Computed values

## indium gallium zinc oxide (R3m, No. 160), Ir on the Ga site
DD-RSH-CAM results
remark: spin-orbit coupling matters here, and is left out; less sure for a partly filled d or f shell; the host's gap may be too wide
trap level Et − Ev (+2/+1): 1.63 eV
trap depth Ec − Et (+2/+1): 2.84 eV
trap level Et − Ev (+1/0): 2.72 eV
trap depth Ec − Et (+1/0): 1.74 eV
trap level Et − Ev (0/-1): 4.19 eV
trap depth Ec − Et (0/-1): 0.28 eV

## the reaction SiH2CH3* → CH3* + SiH2* on Mo(110)
harmonic transition-state theory on r2SCAN+rVV10//rev-vdW-DF2 results
remark: the same calculation in rev-vdW-DF2 missed its lab check on barriers
log10 of the rate constant of the forward reaction in s⁻¹ at 200 °C: 0.7
log10 of the rate constant of the forward reaction in s⁻¹ at 300 °C: 2.6
log10 of the rate constant of the forward reaction in s⁻¹ at 400 °C: 4.0
log10 of the site-normalized backward rate constant in s⁻¹ at unit coverages, 300 °C: 1.9

## amorphous Ga-Zn-O with Ga:Zn = 1:2, Zn atom (neighbours O at 1.95, 2.02, 2.05 and 2.05 Å; nearest metal Zn at 2.77 Å), defect-free, quenched sample 1
HSE06 ΔSCF on r2SCAN geometries results
remark: not checked against measurements; a learned potential made the glass
Zn 2p core-level shift (CLS) from the mean Zn binding energy in the pristine film: 0.16 eV

## V_O in TiN(111)/o-Hf0.5Zr0.5O2/TiN(111) with 5.6 excess O/nm², 6.3 Å from the electrode's outer plane at interface 1, in the orthorhombic Hf0.5Zr0.5O2, at a site bonded to 2 Hf + 2 Zr, 6.3×10¹³ per cm²
LAK results
remark: one site in one model; not checked against measurements
defect formation energy for electrons exchanged with the electrode Fermi level, with respect to O2 molecules: 5.87 eV
energy change on transferring O from this site to an interstitial site within the gate metal (negative if favorable): 7.34 eV
reaction energy for O scavenging from this site by an existing N vacancy in the electrode (negative = exothermic): 1.03 eV
interface segregation energy of O from this site, nearer interface (negative if favourable): 1.33 eV